DFT results

Q: What does r²SCAN give for FeNiBe2 in I4/mmm?
A: The density is 5.98 g/cm³, the E_compound − E_competing phases is 118 meV atom⁻¹, the energy of cohesion is 4.43 eV per atom and the density of states at the Fermi energy is 0.27 per eV per atom.

Task: estimate the r²SCAN result for YAlF6 in Fm-3m.
Answer: density 3.04 g/cm³, E_compound − E_competing phases 43 meV atom⁻¹ and energy of cohesion 5.76 eV per atom

Task: estimate the r²SCAN result for CaSiO3 in Imma.
Answer: density 4.24 g/cm³, E_compound − E_competing phases 194 meV atom⁻¹ and energy of cohesion 6.14 eV per atom
When CaSiO3 (phase not stated) is measured, the density is 2.92 g/cm³.

Q: What does r2SCAN+U give for Ba5Mo2Tc2O15 in P63/mmc?
A: The density is 6.50 g/cm³ and the E_compound − E_competing phases is 16 meV atom⁻¹.